product complex of the gas-phase ligand exchange Cu(P(CH3)3)(acac) + AlCl3 → Cu(P(CH3)3)Cl + Al(acac)Cl2, singlet; acac: acetylacetonate
functional: ωB97X-D3(BJ)
entropy at 298 K and 1 bar relative to the separated reactants: -188.6 J/(mol K)
total Hirshfeld charge on the first reactant's atoms: 0.45 e